## Mo (Im-3m), decohesion at a (100) layer of titanium atoms substituting for molybdenum, 2.52 Ti per nm² or 1 per 4 primitive cells of the plane, neutral cell, cut between atomic planes 1.58 Å apart
r²SCAN+rVV10 on r²SCAN geometries results
remark: the same calculation in r2SCAN missed its lab check; r2SCAN probably overstates the clean faces' magnetism
relaxed ΔW_sep per Ti atom (bulk-to-surface E_seg, negative if embrittling): -0.10 eV
relative change in relaxed work of separation with respect to the pure crystal: -0.6 %

## gas-phase abstraction Ru(PhEt)(chd) + F → Ru(cyclo[C(CH2CH2)CHCHCHCHCH])(chd) + HF, PhEt: ethylbenzene, chd: 1,3-cyclohexadiene
transition-state theory with Eckart tunneling on PW6B95-D3(BJ)//ωB97X-D3(BJ) results
remark: not checked against measurements; in ωB97M-V at 300 °C it's limited by collisions, so only an upper bound; overstated, as the saddle lies below the reactants
log₁₀[k∞(100 °C)/(cm³ molec⁻¹ s⁻¹)]: -9.3
log₁₀[k∞(200 °C)/(cm³ molec⁻¹ s⁻¹)]: -9.2
log₁₀[k∞(300 °C)/(cm³ molec⁻¹ s⁻¹)]: -9.2
log₁₀[k∞(400 °C)/(cm³ molec⁻¹ s⁻¹)]: -9.2

## gas-phase protolysis TiCpCl3 + CH3OH → Ti(CH3O)Cl3 + CpH
transition-state theory with Eckart tunneling on ωB97M-V//ωB97X-D3(BJ) results
remark: this method missed its lab check on rates; part of the path wasn't followed, so the barrier may be higher
log₁₀[k∞(100 °C)/(cm³ molec⁻¹ s⁻¹)]: -29.9
log₁₀[k∞(200 °C)/(cm³ molec⁻¹ s⁻¹)]: -26.9
log₁₀[k∞(300 °C)/(cm³ molec⁻¹ s⁻¹)]: -24.9
log₁₀[k∞(400 °C)/(cm³ molec⁻¹ s⁻¹)]: -23.4

## reaction CpNi(C3H5)(g) + GeH4(g) → CpNiH(g) + GeH3CH2CHCH2(g)
collision-limit rate theory on r²SCAN-D4//ωB97X-D3(BJ) results
remark: not checked against measurements; no saddle was found, and the real rate may be far lower; needs a change of spin, so may be far slower; a second search found a slower path, over a saddle
log10 of the upper limit to the high-pressure rate constant (cm³ molecule⁻¹ s⁻¹) for the singlet pathway at 100 °C: -27.1
log10 of the upper limit to the high-pressure rate constant (cm³ molecule⁻¹ s⁻¹) for the singlet pathway at 200 °C: -22.5
log10 of the upper limit to the high-pressure rate constant (cm³ molecule⁻¹ s⁻¹) for the singlet pathway at 300 °C: -19.5
log10 of the upper limit to the high-pressure rate constant (cm³ molecule⁻¹ s⁻¹) for the singlet pathway at 400 °C: -17.4

## Rh atom dissolved interstitially in amorphous GeSe, charge +2, Fermi level at mid-gap, mean over cells' lowest sites
HSE06 on r²SCAN geometries results
remark: not checked against measurements; a learned potential made the glass
incorporation energy relative to an isolated Rh atom: -5.17 eV

## splitting of surface-bound Si3H8 into adsorbed SiH3SiHSiH3 and one hydrogen adatom on the silicon-terminated (110) face of Mo3Si precovered with 7.4 bromine atoms per square nanometer, 1.35 nm² cell
harmonic transition-state theory on rev-vdW-DF2 results
remark: this method missed its lab check on clean surfaces' barriers; the layer rearranges into a higher form than its reference, and a lower one may exist; the saddle has no imaginary mode on a rigid slab
log10 kb (s⁻¹ per site, unit coverages) at 300 °C: 9.4

## Ti_Ni defect at the Σ9 (221)[1-10] symmetric tilt GB in CsCl-type NiAl, 4.06 solute atoms per nm²
PBEsol + Landauer transport results
remark: the same calculation in r2SCAN missed its lab check on pure metals' clean boundaries; a lower structure may exist; may not be converged
solute-induced increase in specific grain boundary resistance: 0.070 fΩ m²
AR: 1.13 fΩ m²
mean electron reflectance: 54.7 %
G/A (Landauer): 0.4828 ×10¹⁵ S/m²

## AlN (P63mc) with O on 2.78% of the N sites (1.3×10²¹ cm⁻³), periodic array of neutral dopants, at the undoped r2SCAN lattice, no spin-orbit coupling
TASK on r²SCAN geometries results
remark: the same calculation in HSE06 missed its lab check
calculated bandgap shift upon doping, measured between the host-like band edges: -0.263 eV

## wurtzite AlN (P63mc), B on Al's site next to interstitial N, charge -1, Cs symmetry, local vibrational mode: the 2nd highest of 3
r²SCAN results
mode kinetic energy fraction on N at 1.49 Å from the defect's N: 0.40
mode kinetic energy fraction on the defect N: 0.26
mode kinetic energy fraction on the defect B: 0.20
fractional contribution to the kinetic energy of the mode from one nitrogen atom located 1.65 Å from the defect boron: 0.03
angle of the mode eigenvector to the crystallographic c axis at the defect's nitrogen atom: 12 deg

## monoclinic ZrO2 (P21/c), Ni on Zr's site, charge +2, spin 1, about C1 symmetry
PBEsol on HSE06 geometries results
remark: a lower, rearranged state exists
combined contribution of all nickel atoms to the net spin magnetisation: 0.03 electrons
combined contribution of all oxygen atoms to the net spin magnetisation: 2.03 electrons
combined contribution of all zirconium atoms to the net spin magnetisation: -0.06 electrons

## amorphous In-Ga-O with In:Ga = 1:1, Ga atom (bonded to 4 O; 3.96 Å from the defect) at two interstitial H from a split H2 (charge 0; as one H on metal and a hydroxyl; the metals nearest to either H are In at 1.8 Å, Ga at 2.3 Å, In at 2.7 Å, In at 2.7 Å and In at 2.8 Å)
LAK on r²SCAN geometries results
remark: such values missed their lab check; a learned potential made the glass
⁷¹Ga quadrupolar coupling constant C_Q: 13.5 MHz

## pre-reaction complex of the gas-phase ligand exchange NbBr5 + SiH(CH3)3 → NbHBr4 + SiBr(CH3)3, singlet
ωB97X-D3(BJ) results
ΔS(298 K, 1 bar) relative to separated reactants: -156.7 J/(mol K)
Nb–Si bond length (additional bond between the reactants): 3.46 Å
Nb-Si MBO (additional reactant–reactant bond): 0.14
sum of Hirshfeld atomic charges Σq over the fragment from reactant 1: -0.10 e

## amorphous Ga-Zn oxide (Ga:Zn = 5:1), O atom (neighbours Ga at 1.85 Å (which has 4 O), Ga at 1.88 Å (4 O), Ga at 1.93 Å (4 O); 2.43 Å from the defect) at an O vacancy (charge +2; the missing O was bonded to 3 Ga; nearest metals Ga at 2.0 Å, Ga at 2.1 Å, Ga at 2.7 Å, Ga at 2.7 Å and Zn at 3.2 Å)
r²SCAN results
remark: not checked against measurements; a learned potential made the glass; without the cell's charged background, about 0.2 eV higher per unit of positive charge; with the core hole its sign may differ
initial-state contribution to the O 1s binding energy shift from the average over O atoms in the defect-free film: 0.85 eV
defect-induced initial-state shift in the O 1s binding energy of the same atom: 0.94 eV

## amorphous In-Zn-O with In:Zn = 2:1, O atom (bonded to 2 In and 1 Zn at 1.91 to 2.26 Å), defect-free, quenched sample 4
r²SCAN with semicore states results
remark: such values missed their lab check; a learned potential made the glass
NQCC C_Q for ¹⁷O: 3.57 MHz

## reaction Rh(EtCp)(CO)2* → Rh(EtCp)(CO)* + CO* on Rh(111) precovered with 1.3 (EtCp) per nm², 1.57 nm² cell
rev-vdW-DF2 results
remark: this method missed its lab check on clean surfaces' barriers; the clean surface's value is doubtful
coverage-induced shift of the transition-state energy from its clean-surface value, both relative to the gas phase: -0.04 eV

## wurtzite GaN with Be on 25% of the cation sites and Ge on 25% of the cation sites, stress-free, one quasi-random Ga24Be12Ge12N48 cell
HSE results
remark: not checked against measurements
open-circuit longitudinal sound velocity along the c axis: 8.59 km s⁻¹